| Compound | Symmetry | System | Method | Remark | Result |
|---|---|---|---|---|---|
| zinc-blende GaAs | F-43m | Sn on Ga's site next to a vacancy of As, net spin 0 μB at charge 0 and 1 μB at charge -1 | HSE06 + one-dimensional multiphonon theory | the same atoms are lower as another defect; such values missed their lab check badly, and real capture can be far faster | direct multiphonon capture cross-section at 300 K (electron capture at charge 0) 7.6e-16 cm²; direct multiphonon capture cross-section at 150 K (electron capture at charge 0) 7.7e-16 cm²; direct multiphonon capture cross-section at 450 K (electron capture at charge 0) 6.5e-16 cm²; direct multiphonon capture coefficient at 300 K (electron capture at charge 0) 3.6e-08 cm³/s; activation energy of the capture cross-section near 300 K (electron capture at charge 0) -0.01 eV |
| bare Ta(110) substrate | - | ordered monolayer of the carboxylic acid C13H23F3O2 (R-COOH → RCOO* + ½ H2, R = 12,12,12-trifluorododecyl) | rev-vdW-DF2 | this kind of calculation missed its lab check; at one density or more, a carboxylate has bent over, and binds through its carbon too | packing density with the lowest energy per molecule (out of 3.26, 3.72 and 4.35) 3.26 molecules/nm² |